Computed values

ordered Mg0.125Zn0.875O in P3m1, no. 156, substitutional N on the O site (NO) (site 8 of 8), 12.5% N doping by HSE06 (remark: doubtful) => total spin magnetic moment of the cell 0.353 μ_B, highest spin magnetic moment among all atomic sites 0.219 μ_B